compound, symmetry, functional, remark, result
Ti₃W₃Al₂C₄, "P3̄m1, trigonal", r2SCAN, -, electronic density of states near the Fermi level (within about 0.4 eV) 0.322 states/eV per atom
Ni₂NBr, "P4̄m2, tetragonal", PET-MAD-S 1.6 (machine-learned potential), doubtful: it relaxed to a cell whose proportions differ from the given one's by over 8%, lowest Γ-point phonon frequency excluding acoustic modes (imaginary reported as negative) 118.5 cm⁻¹